Q: What does r2SCAN give for Rh₅Sn₃ (#65) (remark: without LO-TO splitting)?
A: The highest phonon wavenumber at q = 0 (without LO–TO splitting) is 251 cm^-1.

Q: What does rVV10 give for Mo₃Se₇TaTe (#156) (P = 3 GPa) (remark: without LO-TO splitting)?
A: The highest phonon wavenumber at q = 0 (without LO–TO splitting) is 325 cm^-1.